DFT results

The etch step (*O)3Si(OSi(CH3)3) + H2O(g) → (*O)2Si(OH)(OSi(CH3)3) + *OH (H2O breaking the Si-O back bond) on trimethylsilylated amorphous SiO2 (2.1 OSi(CH3)3 nm⁻², 2.1 OH nm⁻²) (at the Si that starts bonded to O at 1.59, O at 1.61, O at 1.65 and O at 1.65 Å, whose 1.65 Å bond breaks, 1.45 nm² cell) was studied in r2SCAN+rVV10 (remark: one patch of a glass that a learned potential made; one site of one small amorphous model), where its equilibrium length of the product's new Si-O bond equals 1.63 Å and its equilibrium length of the product's new O-H bond equals 0.97 Å.